First-principles data

NbSe5 (space group Cmcm) / r2SCAN+rVV10 / magnetic moment: 0.0 μ_B/atom
ordered BiTe0.5S2.5 (space group Cmcm) / r2SCAN+D4 / magnetic moment: 0.0 μ_B/atom
SnGa2Te (space group P-4m2) / HSE06 / magnetic moment: 0.0 μ_B/atom
Tl2Te3O7 (space group P-1) / r2SCANh / magnetic moment: 0.0 μ_B/atom